1. Co<sub>5</sub>Al<sub>4</sub>Sn [P4/mmm, No. 123]: PBEsol ρ 7.248 g cm⁻³, average distance from each atom to its closest neighbor 2.476 Å, a 2.840 Å, c-axis length 14.81 Å, mean bond length between the Sn site and its 8 nearest neighbours 2.656 Å
2. CsNa<sub>2</sub>LaCl<sub>6</sub> [R3, No. 146], lattice parameters set to CsNa<sub>2</sub>YCl<sub>6</sub> values: HISS theoretical band gap 7.21 eV
3. Ru<sub>3</sub>NiSi<sub>2</sub> [P-4m2, No. 115]: HSE06 volume 13.8 A^3/atom
4. In2SnS [I-42d], +1.5% biaxial strain in the (001) plane, other dimensions held: HSE06 E(ε) − E(0) 4.627 meV/atom, mean in-plane stress σ<sub>∥</sub> (positive = tensile) 1.449 GPa
5. ε-Ag<sub>3</sub>Sn, uniaxial strain ε = -1.5% along [010]: r2SCAN+SOC E(ε) − E(0) 1.019 meV/atom, uniaxial stress (+ tensile, − compressive) -1.277 GPa
6. GePb<sub>2</sub>Te<sub>3</sub> [P-3m1, No. 164], P = 2 GPa: CAM-B3LYP (remark: without LO-TO splitting) maximum zone-center phonon frequency (no LO-TO splitting) 150 1/cm
7. ordered AlP<sub>0.5</sub>Sb<sub>0.5</sub> [R3m, No. 160], -1.5% isotropic strain within the (10-10) plane: PBEsol E(ε) − E(0) 4.695 meV/atom, mean in-plane stress σ<sub>∥</sub> (positive = tensile) -2.026 GPa
8. CrBiO4 [C2/c]: PBEsol (remark: doubtful: it relaxed to a cell whose proportions differ from the given one's by over 8%) incompressibility 132 GPa